First-principles data

Al$_3$Ni$_2$CoZrHf$_2$ (Amm2, #38) was studied in SevenNet-0 (machine-learned potential), where its E$_{form}$ equals -0.63 eV/atom. The (100) surface of Ga2BN3 (Imm2) (8.8 Å film) was studied in HSE06, where its E$_{vac}$ − E$_{CBM}$ equals 2.91 eV. Within GAM, SnAg$_2$S$_2$Te (Cmc2$_1$, #36) is found to have a m$_e$* of 0.12 mₑ. ordered Ba$_{1.5}$Sr$_{0.5}$Si$_3$ (Amm2, #38) was studied in r2SCAN, where its DOS near E$_F$ (about ±0.4 eV) equals 0.443 states/eV per atom. Within r2SCAN, a 2D sheet of W$_2$TaS$_3$Se$_3$ (Cm, #8) (1L) (remark: doubtful: it includes the strain energy of another functional's geometry) is found to have an E$_{form}$ of -0.84 eV/atom. Within HSE06, I at the Se position in a sheet of ordered SnS$_{1.5}$Se$_{0.5}$ (substitution level 1/6) is found to have a workfunction of 5.25 eV. Neutral Cu on the Rh site in CuRh$_2$ (P$\bar{3}$m1, #164) (27-atom simulation cell) was studied in r2SCAN, where its average outward displacement of the defect's nearest neighbors equals -0.010 Å and its maximum atomic displacement in the host lattice equals 0.028 Å. The (001) surface of RhNbO4 (P2/c) (7.7 Å film) was studied in r2SCAN, where its valence band maximum below the vacuum level equals 5.98 eV. the Ni$_3$Pt$_2$Fe$_2$ (001) surface (I4/mmm, #139) (12.4 Å thick layer) was studied in PBEsol, where its DOS near E$_F$ (about ±0.2 eV) equals 1.250 states/eV per atom, its spin polarization near the Fermi level equals -66.45 % and its maximum site-projected spin moment equals 2.998 μB. Within PBEsol, a (110) film of IrCu (about 8 Å thick ({110} on the underlying tetragonal axes), with Ni for the outermost Cu) is found to have a workfunction of 5.35 eV. Within r²SCAN50, PdCs$_3$H$_5$ (P4/mbm, #127) is found to have a computed maximum bandgap in the neighbourhood of the Fermi energy of 5.572 eV and a computed electronic gap between occupied and empty levels of 5.572 eV. Within r2SCAN, Y at the Pd position (site 2 of 2) in TiAl3-type Pd$_3$Ta (substitution level 1/27) is found to have a DOS near E$_F$ (about ±0.4 eV) of 0.491 states/eV per atom.